Computed values

Calculations on triclinic C16H14IN3Te2 (P1, triclinic) with r2SCAN+rVV10 (remark: doubtful: the cell isn't fully relaxed) yield an average volume per atom of 12.3 A^3/atom.
Calculations on tetragonal CuGe4Se3Te2 (I4mm, tetragonal) with PBEsol yield an average volume per atom of 22.1 A^3/atom.